DFT results

| formula | case | theory | remark | E_TS(covered) − E_TS(clean), both relative to the gas phase [eV] |
|---|---|---|---|---|
| decomposition of surface-bound Ir(CH2CHCH2)3 to surface-bound Ir(CH2CHCH2)2(CH2CHCH) and H on Ir(111) with 5.6 coadsorbed NH per nm² | 1.61 nm² cell | RPBE//rev-vdW-DF2 | the layer has a lower arrangement that the search missed; the search may have missed a lower arrangement of the layer; the clean surface was searched harder than the layer; it binds differently on the clean surface | 0.71 |